Simulation summary

Crystal; Space group; System; Theory; Remark; Result
MgIn5Se8; I-4m2; neutral C interstitial, 28-atom cell, from the pure elements; PET-MAD-S 1.6 (machine-learned potential); -; E_form 4.25 eV
monoclinic ReMoS3Se; P2/m, monoclinic; ultrathin sheet, 1-layer; HSE06+D3(BJ); doubtful: it includes the strain energy of another functional's geometry; E_form -0.53 eV/atom
rhombohedral Co2PtNi2 intermetallic; R-3m, rhombohedral; -; EAM (force field); -; frequency of the lowest Γ-point optical mode (negative values denote imaginary frequencies) 57.95 cm⁻¹
monoclinic calcium thallium bromide (CaTl2Br4); C2/m, monoclinic; (100) facet, t_film = 6.1 Å; r²SCAN; -; computed minimum direct energy gap 3.968 eV